Simulation summary

At the PBE+D3(BJ) level, SnZnSe2 (R3m) shows a lattice constant a of 3.982 Å, a lattice constant c of 23.45 Å, a density of 5.292 g/cm³, a mean distance to the nearest neighbour of 2.563 Å and a mean spacing of the layers of 7.816 Å.